[r²SCAN+rVV10] CuAlP2S6 monolayer isostructural with monolayer CuInP2S6, uniform polarization reversal at fixed lattice, at the transition state (remark: not checked against measurements): shortest Cu–S bond length for 6-coordinate Cu = 2.42 Å, longest Cu–S bond length (6-fold coordinated Cu) = 2.77 Å, shortest Al–S bond length for 6-coordinate Al = 2.45 Å, longest Al–S bond length (6-fold coordinated Al) = 2.47 Å